First-principles data

Calculations on a neutral Ta vacancy (next to 12 Co and 4 Ta) in Ta3NbCo8 (P-4m2) (24-atom cell, from the pure elements) with N12 (remark: doubtful: it includes the strain energy of another functional's geometry) yield a formation enthalpy of 3.86 eV.
Calculations on Va$_\text{Hf}^{×}$ (site 1 of 2) in trigonal Hf$_4$ZrTiN$_6$ (P3, No. 143) (36-site supercell, all Δμ = 0 relative to the elemental phases) with PET-MAD-S 1.6 (machine-learned potential) yield a formation enthalpy of 3.73 eV.
With GGA-PBEsol, we obtain for a neutral P-on-Cu antisite in LaCu4AsP2 (P4/nmm) (32-atom cell, from the pure elements) a formation enthalpy of 1.91 eV.
Calculations on Sr$_\text{i}^{×}$ in trigonal SrPbTeO$_6$ (P312, No. 149) (27-site supercell, all Δμ = 0 relative to the elemental phases) with SevenNet-0 (machine-learned potential) yield a formation enthalpy of -3.29 eV.
With SOGGA11, we obtain for Va$_\text{Sc}^{×}$ in cubic ScCoPdZn (F-43m, No. 216) (32-site supercell, all Δμ = 0 relative to the elemental phases) (remark: doubtful: it includes the strain energy of another functional's geometry) a formation enthalpy of 1.98 eV.
Calculations on a neutral N vacancy (site 3 of 5) in Ga4Al2N5P (Cm) (36-atom cell, from the pure elements) with PET-OMat-S (machine-learned potential) yield a formation enthalpy of 3.46 eV.
Calculations on Va$_\text{C}^{×}$ (site 2 of 3) in tetragonal Si$_6$C$_5$Ge (P-4m2, No. 115) (48-site supercell, all Δμ = 0 relative to the elemental phases) with GGA-PBEsol (remark: doubtful: a label or description may not fit the structure that was computed) yield a formation enthalpy of 0.19 eV.
With MACE-MPA-0 (machine-learned potential), we obtain for a neutral O vacancy in Ti6Al2O (Fm-3m) (36-atom cell, from the pure elements) a formation enthalpy of 5.53 eV.
Calculations on Co$_\text{W}^{×}$ in tetragonal WCo$_2$Ni (I-4m2, No. 119) (36-site supercell, all Δμ = 0 relative to the elemental phases) with PET-OMat-S (machine-learned potential) yield a formation enthalpy of 0.67 eV.
With SCAN+rVV10, we obtain for Va$_\text{O}^{×}$ (site 2 of 4) in tetragonal ordered Ta$_{0.5}$Nb$_{0.5}$O$_2$ (I4$_1$, No. 80) (24-site supercell, all Δμ = 0 relative to the elemental phases) (remark: doubtful: it includes the strain energy of another functional's geometry) a formation enthalpy of 6.07 eV.
With GGA-PBEsol, we obtain for In$_\text{As}^{×}$ in tetragonal In$_2$GaAsSb$_2$ (P-4m2, No. 115) (24-site supercell, all Δμ = 0 relative to the elemental phases) a formation enthalpy of 1.63 eV.
Calculations on Va$_\text{O}^{×}$ (next to 1 Mg and 3 Zn) in hexagonal MgCdZnO$_3$ (P6$_3$mc, No. 186) (48-site supercell, all Δμ = 0 relative to the elemental phases) with GGA-PBEsol (remark: doubtful: it includes the strain energy of another functional's geometry) yield a formation enthalpy of 4.31 eV.